r2SCAN predicts that La₂NiAg₃ (space group Pmm2) has a plasma frequency ωp of 3.99 eV, an rms band velocity at the Fermi level of 4.40 ×10⁵ m/s, a figure of merit ρ0λ of 14.5 ×10⁻¹⁶ Ω m², a smallest intraband plasma frequency of 3.60 eV, a maximum Drude plasma frequency of 4.31 eV and a product of bulk resistivity and mean free path (ρ0λ) along the optimal axis of 12.1 ×10⁻¹⁶ Ω m².
r²SCAN+U gives Mg14NiFeO16 (space group P4/mmm) an average atomic basin volume of magnesium from Bader analysis of 4.5 Å3, an average atomic basin volume of nickel from Bader analysis of 8.7 Å3, an average atomic basin volume of iron from Bader analysis of 9.0 Å3 and an average atomic basin volume of oxygen from Bader analysis of 13.7 Å3.
r2SCAN predicts that Sc6InP2Se3 (space group C2/m) has an unscreened Drude plasma energy of 2.92 eV, a smallest eigenvalue of the unscreened plasma frequency tensor of 2.45 eV, an energy of the lowest plasmon mode of 17.57 eV, an opaque-surface solar absorptance α_sol of 56 %, a daylight transmission at 10 nm thickness of 46 % and a spectral width of the hyperbolic regime of 0.00 eV.
HSE06 gives Ba2CuCr2F14 (space group C2/c) a calculated direct band gap of 2.12 eV.
r²SCAN+rVV10 gives Al(SH)Se (space group Cm) a hole DOS mass mdh of 2.5 mₑ, a valence-band effective DOS at 300 K of 9.9e+19 cm^-3 and a VB1–VB2 splitting of 1.08 eV.
r2SCAN predicts that CuMg₃₀NbO₃₂ (space group P4/mmm) has a nearest-neighbour Nb–O distance of 1.98 angstrom, a nearest-neighbour Mg–O distance of 2.02 angstrom and a nearest-neighbour Cu–O distance of 2.21 angstrom.
r2SCAN gives TmPtAl (space group Pnma) an intensity reflection coefficient at 450 nm of 50 %, an intensity reflection coefficient at 550 nm of 50 %, an intensity reflection coefficient at 633 nm of 56 % and an intensity reflection coefficient at 650 nm of 56 %.
r²SCAN+rVV10 gives NbS2 (space group R-3m) an unscreened Drude plasma energy of 4.20 eV, a smallest eigenvalue of the unscreened plasma frequency tensor of 1.65 eV, an energy of the lowest plasmon mode of 8.35 eV, a plasmonic quality factor −ε1/ε2 at 633 nm of 0.10, an opaque-surface solar absorptance α_sol of 58 % and a daylight transmission at 10 nm thickness of 67 %.
r²SCAN+rVV10 predicts that HfZrSe4 (space group C2/m) has a zz component of the Hf electric-field-gradient tensor in its principal axis system of -5.26 ×10²¹ V/m², a η of the EFG at Hf of 0.10, a magnitude of CQ(Hf) of 429 MHz, a maximum hafnium nuclear quadrupole resonance (NQR) frequency of 91.8 MHz, a zz component of the Zr electric-field-gradient tensor in its principal axis system of -1.99 ×10²¹ V/m² and a η of the EFG at Zr of 0.08.
r2SCAN predicts that CaYbGe₂N₄ (space group I4̄) has a number of 5d electrons per ytterbium atom in filled states of 1.0, a centroid of the occupied Yb 5d PDOS (E_VBM = 0) of -5.27 eV, a number of 4f electrons per ytterbium atom in filled states of 13.9, a centroid of the occupied Yb 4f PDOS (E_VBM = 0) of -0.07 eV, a number of 4s electrons per germanium atom in filled states of 0.6 and a centroid of the occupied Ge 4s PDOS (E_VBM = 0) of -9.94 eV.
r²SCAN+rVV10 gives K₃Y₂NpS₆ (space group C2/m) a mean atomic volume of 26.0 Å^3/atom.
r²SCAN + SOC gives CsHgScBr₆ (space group P312) a valence-band spin splitting of 19 meV, a linear spin-splitting coefficient for holes of 0.09 eV Å, a conduction-band spin splitting of 0.00 meV and a conduction-band spin-splitting coefficient α of 0.07 eV Å.